DFT-r2SCAN run on orthorhombic ZnRhSc (No. 63) finished: imaginary part of the interband dielectric function at 0.5 eV = 92, imaginary part of the interband dielectric function at 0.75 eV = 43, imaginary part of the interband dielectric function at 1 eV = 24, imaginary part of the interband dielectric function at 1.25 eV = 15, imaginary part of the interband dielectric function at 1.5 eV = 14, imaginary part of the interband dielectric function at 2 eV = 14
DFT-HSE06 run on Sr2YIrO6 (P21/c) finished: electron effective mass m* = 1.00 m₀
DFT-r2SCAN run on orthorhombic Ag3N5O6 (No. 36) finished: ⟨V_Bader⟩(Ag) = 18.9 Å³, ⟨V_Bader⟩(N) = 8.7 Å³, ⟨V_Bader⟩(O) = 13.1 Å³
DFT-r2SCAN run on CeUSbN2 (I4mm) finished: N quadrupolar coupling constant CQ (absolute value) = 0.359 MHz, max. NQR freq. (N) = 0.274 MHz